DFT results

At the r2SCAN+rVV10 level, a parallel bilayer of CdI2-type PbCl2 on InSe with its upper layer shifted 5/12 of the cell's long diagonal from AbbA AbC stacking (sites lettered from the bottom, anions in capitals, strained to a common lattice, AbbA BcA is at 1/3) (remark: not checked against measurements) shows an energy relative to AbbA BcA stacking of 9.40 meV per unit cell, an interlayer spacing between the facing atomic planes of 3.103 Å and an electrostatic potential step (vacuum above minus below) of 72.0 mV. At the HSE06-D3(BJ) on r2SCAN+rVV10 geometries level, a bilayer van der Waals heterostructure of CdBr2 on InSe with parallel AbbA CaB stacking (stacking listed bottom to top, anions in uppercase, layers strained to a common in-plane lattice constant) (remark: not checked against measurements; sensitive to the layer spacing, which this method didn't relax) shows an energy relative to AbbA BcA stacking of -2.16 meV per unit cell.